Q: What does PET-OMAD-S (machine-learned potential) give for In4BSb5 in Imm2 (+1% biaxial strain in the (001) plane)?
A: The volume is 31 Å³/atom.